First-principles data

[r2SCAN+rVV10] h-BN [P63/mmc], interstitial P: nearest-neighbor P-B distance (charge state -3) = 1.95 Å